Calculations on cubic PdAl₂ (Fm3̄m) with r2SCAN + Boltzmann transport (remark: this method missed its lab check) yield a phonon-limited resistivity at 295 K of 6.27 μΩ cm, a phonon-limited resistivity at 373 K of 8.14 μΩ cm and a phonon-limited resistivity at 673 K of 15.1 μΩ cm.

With RPBE + Boltzmann transport with electron-phonon scattering, we obtain for tetragonal Hf₂Cd (I4/mmm) (remark: the same calculation in r2SCAN missed its lab check) a phonon-limited resistivity at 295 K (along a) of 37.5 μΩ cm, a phonon-limited resistivity at 295 K (along c) of 46.6 μΩ cm, a phonon-limited resistivity at 295 K (from the conductivity's mean over directions) of 40.1 μΩ cm and an electron mean free path at 295 K, as ρλ over the phonon-limited resistivity of 4.60 nm.

With RPBE + Boltzmann transport with electron-phonon scattering, we obtain for cubic BaCd (Pm3̄m) (remark: the same calculation in r2SCAN missed its lab check) a phonon-limited resistivity at 295 K of 25.3 μΩ cm and an electron mean free path at 295 K, as ρλ over the phonon-limited resistivity of 6.93 nm.

With RPBE + Boltzmann transport with electron-phonon scattering, we obtain for D022-TiGa₃ (I4/mmm) (remark: the same calculation in r2SCAN missed its lab check) a phonon-limited resistivity at 295 K (along a) of 13.3 μΩ cm, a phonon-limited resistivity at 295 K (along c) of 14.9 μΩ cm, a phonon-limited resistivity at 295 K (from the conductivity's mean over directions) of 13.8 μΩ cm and an electron mean free path at 295 K, as ρλ over the phonon-limited resistivity of 10.8 nm.